| formula | space group | case | method | remark | double donor level (+2/+1) above Ev [eV] | double donor level (+2/+1) below Ec [eV] |
|---|---|---|---|---|---|---|
| rutile SnO2 | P42/mnm | Mo on Sn's site | r2SCAN with HSE06 band edges | less sure for a partly filled d or f shell; the host's gap may be too narrow | 1.45 | 1.40 |